Simulation summary

* C1 S1 W4 (I-4m2, tetragonal): PET-MAD-S 1.6 (machine-learned potential) lowest optical-branch frequency at the BZ center (negative for an imaginary mode) -117.0 1/cm
* Cd4 Pb2 S5 Se1 (P3m1, trigonal): PBEsol volume 28.1 Å³ per atom
* As2 Ga6 P3 Sb1 (P1, triclinic): PBEsol+D3 hole effective mass m$_{h}$* harmonically averaged over directions 0.147 m_0
* H1 I1 La2 Se2 (Pmm2, orthorhombic), biaxial ε$_{∥}$ = -1%, (100) plane: PBEsol volume 26.0 Å³ per atom
* CoZnS$_{2}$ (cobalt zinc sulfide) (Cm, monoclinic): PBEsol ΔH$_{f}$ -0.46 eV per atom
* Ge1 Si1 (P6$_{3}$/mmc, hexagonal): PBEsol lattice constant a 3.913 Å, lattice parameter c 12.81 Å, mass density 3.940 g/cm³, mean nearest-neighbor separation 2.368 Å
* Hf1 O8 Si2 Zr1 (P422, tetragonal): PBE ΔH$_{f}$ -3.03 eV per atom
* SnSi$_{7}$ (tin silicide) (Cm, monoclinic): PBEsol calculated lowest direct band-gap energy E$_{dir}$ 0.438 eV
* Mg4 S1 Se2 Te1 (P3m1, trigonal): r²SCAN electron effective mass m* 0.24 m_0
* BaSnCO (P3m1): rev-vdW-DF2 lowest optical-branch frequency at the BZ center (negative for an imaginary mode) 63.29 1/cm
* Pt2RhCu9 (P4/mmm): MACE-MPA-0 (machine-learned potential) volume 12.9 Å³ per atom
* GaAlAs$_{2}$ (gallium aluminum arsenide) (R3m, rhombohedral), biaxial ε$_{∥}$ = -2.4%, (0001) plane: MACE-MPA-0 (machine-learned potential) volume 22.7 Å³ per atom
* Cd1 Hg1 S1 Se1 (R3m, rhombohedral): HSE06 calculated energy band gap 0.78 eV
* nordenskiöldine (CaB$_{2}$SnO$_{6}$), at a pressure of 16 GPa: PBE lattice constant a 4.813 Å, lattice parameter c 15.19 Å, mass density 4.519 g/cm³, mean nearest-neighbor separation 1.525 Å, minimum first-shell coordination distance d$_{min}$ of Ca 2.268 Å, d$_{max}$ from Ca to its first coordination shell 2.268 Å [observed: CaB2SnO6 (nordenskioldine, R-3) at ambient pressure: a = 4.85 Å; CaB2SnO6 (nordenskiöldine, dolomite type, R-3) at ambient pressure: density 4.2 g/cm³ (natural mineral)]
* NbPtS$_{4}$ (niobium platinum sulfide) (P2/m, monoclinic): PBE+D3(BJ) volume 18.8 Å³ per atom
* rock-salt calcia (Fm-3m, cubic), at a pressure of 6 GPa: HSE06@PBE calculated lowest direct band-gap energy E$_{dir}$ 6.004 eV [observed: CaO (NaCl type, Fm-3m) at ambient pressure: smallest direct gap 6.88 eV (single crystal, 2 K, direct gap at X point)]